Formula & Space group & System & Theory & Remark & Result & measured \\
\hline
cubic VPd$_{3}$ & Pm$\bar{3}$m & point defect $\mathrm{In_{V}}$, 1 in 8 & PBEsol & doubtful & net spin moment of the cell 7.14 μB & - \\
RhCo2Al4 & R-3m & neutral Al interstitial, 28-atom cell & r2SCAN & - & largest shift of a host atom 2.751 Å & - \\
hexagonal Ti$_{6}$CuAl$_{2}$ & P$\bar{6}$2m & - & r²SCAN+SOC & - & volume 16 Å³ per atom & - \\
tetragonal Mg$_{2}$Sc$_{2}$Au$_{3}$Zn & P$\bar{4}$m2 & point defect $\mathrm{Ag_{Mg}}$, 1 in 8 & r2SCAN & - & substitution energy 0.7 eV & - \\
monoclinic AgCuAl(010) & P2$_{1}$/m & 11.0 Å film & r2SCAN & - & mean distance to the nearest neighbour 2.632 Å; distance between the film's outermost nuclei 9.137 Å; shortest distance between two atoms 2.557 Å & - \\
HfTiV$_{2}$O$_{8}$ & - & film, in (100) orientation,, about 10 Å thick (on the ordered crystal's own axes) & HSE06 & doubtful & calculated band gap 1.2 eV & - \\
tetragonal Mg$_{4}$Y$_{5}$Zn & P4/mmm & - & HSE06 & - & bulk modulus 46 GPa & - \\
MgFe6Ge6 & P6/mmm & (10-11) surface, 11.3 Å film & PBEsol & - & surface energy 1.7 J/m² & - \\
MnTeMoO6 & - & sheet & optPBE-vdW & - & ionization potential 6.0 eV & - \\
C15 TiCo2 & Fd-3m & Ge substituting for Co, 1 in 16 & r²SCAN+rVV10 & - & density of states within about 0.4 eV of the Fermi level 1.276 states/eV per atom & - \\
ilmenite-type ZnSnO$_{3}$(0001) & - & 4.7 Å film & PBEsol & - & surface energy 0.5 J/m² & - \\
monoclinic Ba$_{3}$In$_{2}$As$_{4}$(110) & C2/m & 12.5 Å film & PET-MAD-S 1.6 (machine-learned potential) & - & surface energy 0.5 J/m² & - \\
monoclinic MgZrTa$_{2}$O$_{8}$ & P2 & point defect $\mathrm{H_{i}}^{0}$, 24-atom cell & r2SCAN & - & largest shift of a host atom 0.187 Å & - \\
tetragonal NbVCu$_{2}$Ge$_{4}$ & P4mm & - & LDA & - & density of states within about 0.4 eV of the Fermi level 0.339 states/eV per atom & - \\
tetragonal Nb$_{5}$S$_{4}$ & I4/m & - & GFN1-xTB (tight binding) & - & density of states within about 0.4 eV of the Fermi level 1.336 states/eV per atom & - \\
orthorhombic Ba$_{6}$Au$_{2}$Al(100) & Fmmm & 11.4 Å film & PBEsol & - & work function 2.5 eV & - \\
3C-SiC & F-43m & Cl substituting for C, 1 in 27 & HSE06 & doubtful & net spin moment of the cell 0.250 μB; largest spin moment on one atom 0.005 μB & - \\
orthorhombic FeB$_{4}$O$_{7}$ & Cmcm & point defect $\mathrm{Cu_{Fe}}$, 1 in 4 & r²SCAN+rVV10 & - & net spin moment of the cell 13 μB & - \\
NbW4AlN6 & P3m1 & - & PBEsol & - & elastic constant C33 588.6 GPa; elastic constant C44 56.31 GPa; Poisson's ratio (Hill average) 0.379 & - \\
cubic CaAu$_{7}$ & Fm$\bar{3}$m & point defect $\mathrm{Au_{i}}^{0}$, 32-atom cell & MS1 & - & density of states within about 0.4 eV of the Fermi level 0.292 states/eV per atom & - \\
A15 V3Pd & Pm-3n & Ti substituting for Pd, 1 in 8 & HSE06 & - & density of states within about 0.4 eV of the Fermi level 0.697 states/eV per atom & - \\
Hf2CrSi2 & P4/mbm & - & HSE06 & - & density of states within about 0.2 eV of the Fermi level 0.327 states/eV per atom & - \\
monoclinic SiGe(010) & Cm & 7.9 Å film, hydrogen-capped & HSE06@PBE & - & calculated band gap 1.8 eV & Si0.5Ge0.5 (alloy, amorphous): optical gap 1.45 eV (film, hydrogenated a-Si,Ge:H, about 50 at.% Ge, glow discharge, Tauc plot) \\
orthorhombic CoNiSi$_{4}$ & Pmmn & - & PBEsol & - & energy of formation -0.6 eV per atom & - \\